Calculated properties

Calculations on the (100) surface of Pd5Au4Ag2 (P-1) (14.3 Å film) with PBEsol yield a N(E) within ~0.2 eV of E$_F$ of 0.576 states/eV per atom.

Calculations on Co3Zn2Ge2 (R-3m) with r2SCAN yield a unit-cell parameter a of 3.971 Å and a cell length c of 19.37 Å.

With r2SCAN, we obtain for LaYAsSb (R3m) an E$_{form}$ of -1.6 eV per atom.

With LDA, we obtain for the HgK$_2$Te$_2$ (010) surface (C2/m, no. 12) (slab thickness = 14.1 Å) a calculated E$_g$ (direct) of 1.510 eV.

With PBEsol, we obtain for a neutral Pt vacancy (site 1 of 3) in Pt5Pd3 (R-3m) (32-atom cell, Pd-rich) an E$_{form}$ of 1.4 eV.

Calculations on the point defect Sn$_{In}$ in InSiTe$_3$ (P-31m, no. 162) (substituted fraction x = 1/6) with r2SCAN+D3(BJ) yield a substitution energy E$_{sub}$ of 0.7 eV.

Calculations on ordered BaGa$_{1.5}$Al$_{0.5}$ (Fmmm, no. 69) with MS1 yield a N(E) within ~0.4 eV of E$_F$ of 0.586 states/eV per atom.

Calculations on Ni$_2$Mo$_2$NbTi$_7$ (I4mm, no. 107) with HSEsol yield a calculated band-gap energy of 0.0 eV.

With LDA+SOC, we obtain for CsCl-type NpAs a net spin moment of 1.7 μ_B/atom.

Calculations on InPt$_4$Ba (F-43m, no. 216) with HSE06 (remark: doubtful) yield a N(E) within ~0.4 eV of E$_F$ of 0.272 states/eV per atom.

Calculations on the point defect S$_{N}$ (site 3 of 6) in In$_7$N$_6$As (P1, no. 1) (substituted fraction x = 1/12) with PBEsol yield a substitution energy E$_{sub}$ of -0.6 eV.

Calculations on the point defect Pd$_{Cu}$ in SnAuCu (I4/mmm, no. 139) (substituted fraction x = 1/10) with r2SCAN yield a N(E) within ~0.4 eV of E$_F$ of 0.300 states/eV per atom.

With HSE06, we obtain for the Ni$_2$TiSc (110) surface (P4/mmm, no. 123) (slab thickness = 6.4 Å) a vacuum work function of 3.7 eV.

Calculations on the point defect Si$_{i}^{×}$ in Sn$_4$Ge$_3$Si$_5$ (Pm, no. 6) (24 atoms per supercell) with PBEsol yield a calculated HOMO-LUMO energy gap ΔE$_{HL}$ of 0.000 eV.

Calculations on the point defect C$_{i}^{×}$ in BiSn$_2$Pt$_9$ (P4/mmm, no. 123) (24 atoms per supercell) with optB88-vdW yield a N(E) within ~0.4 eV of E$_F$ of 0.515 states/eV per atom.

Calculations on ScTe$_2$ (Immm, no. 71) with r2SCAN yield a N(E) within ~0.2 eV of E$_F$ of 0.299 states/eV per atom, a Hill shear modulus of 27.87 GPa, a polycrystalline Young's modulus (Hill) of 70.91 GPa, a Hill-averaged Poisson ratio of 0.272, a polycrystalline P-wave velocity of 3.839 km/s and a v$_t$ (polycrystal) of 2.147 km/s.

With r2SCAN, we obtain for the SnNi$_2$ (10-10) surface (P6$_3$/mmc, no. 194) (slab thickness = 11.0 Å) an E$_{surf}$ of 1.6 J/m2.

With r2SCAN+rVV10, we obtain for the RhIr$_2$Cr (100) surface (Ama2, no. 40) (slab thickness = 8.5 Å) (remark: doubtful) a vacuum work function of 5.1 eV.

Calculations on As$_5$P$_3$ (P1, no. 1) with r2SCAN+D3(BJ) yield a volume of 22 A^3/atom.

With LDA, we obtain for AlZrMg (P-62m, no. 189) (remark: doubtful: it includes the strain energy of another functional's geometry) an E$_{form}$ of -0.2 eV per atom.

With AM05, we obtain for MoW$_2$Ta$_3$ (Cmmm, no. 65) (remark: doubtful: it includes the strain energy of another functional's geometry) an E$_{form}$ of -0.1 eV per atom.

Calculations on the IrSi (100) surface (P2$_1$/c, no. 14) (slab thickness = 8.4 Å) with r2SCAN yield a mean nearest-neighbour distance of 2.408 Å, a geometric slab thickness excluding atomic radii of 6.542 Å and a min. internuclear distance of 2.400 Å.

Calculations on the point defect Ag$_{Cu}$ in CuNiSrSi (P-6m2, no. 187) (substituted fraction x = 1/8) with HSE06 (remark: doubtful: it includes the strain energy of another functional's geometry) yield a substitution energy E$_{sub}$ of 0.6 eV.

Calculations on the point defect P$_{As}$ in ordered CoAs$_{0.25}$Sb$_{0.75}$ (Pmm2, no. 25) (substituted fraction x = 1/4) with PBEsol+DMFT yield a largest persistent d-electron local moment in the paramagnet of 0.161 μ_B and a largest instantaneous d-electron local moment of 1.374 μ_B.